{"compound": "InGaZnO₄ (amorphous)", "system": "O atom (neighbours Ga at 1.91 Å (which has 4 O), Zn at 1.93 Å (4 O), Zn at 2.13 Å (4 O), In at 2.18 Å (3 O); 2.52 Å from the defect) at an O vacancy (charge 0; the missing O was bonded to 3 In and 1 Zn; nearest metals In at 1.3 Å, In at 2.1 Å, Zn at 2.2 Å, In at 2.9 Å and Ga at 3.0 Å)", "method": "DFT-r2SCAN", "remark": "such values missed their lab check; a learned potential made the glass", "¹⁷O quadrupole coupling C_Q (eQV_zz/h) [MHz]": 2.16, "η (EFG)": 0.71}
{"compound": "reaction RuCp2* → Ru(Cp)* + (Cp)* on Ru(10-15) precovered with 1.8 (Cp) per nm²", "system": "periodic surface cell of 1.69 square nanometres", "method": "rev-vdW-DF2", "remark": "this method missed its lab check on clean surfaces' barriers; the barrier may be too high, as the path starts above the reactants' lowest state; it binds differently on the clean surface", "change in apparent activation energy relative to the clean surface, both measured from the gas phase [eV]": 1.87}
{"compound": "a-SiO₂ with a surface OH coverage of 4.1 per nm²", "system": "bis(ethylcyclopentadienyl)ruthenium adsorbed on a full inhibitor layer of 1,2,4-triazole (bound by triazole + OH* → C2H2N3* + H2O; 3.4 per nm²), less one molecule per cell,, 1.45 nm² periodic slab model", "method": "ωB97M-V//r²SCAN+rVV10", "remark": "not checked against measurements; one patch of a glass that a learned potential made; the slab has a lower form", "E_ads of the molecule (negative = bound) [eV]": -0.98}
{"compound": "a free-standing (110) film of 4 cation layers cut from tetragonal (P42/nmc) HfO2", "system": "indexed on a 3.6 × 3.6 × 5.2 Å cell, bare, held to its symmetry", "method": "r²SCAN+rVV10", "remark": "not checked against measurements; keeps its phase only while its symmetry is held", "effective coordination number in cation layer 1 from the surface, averaged over both faces": 5.0, "effective coordination number in cation layer 2 from the surface, averaged over both faces": 6.2}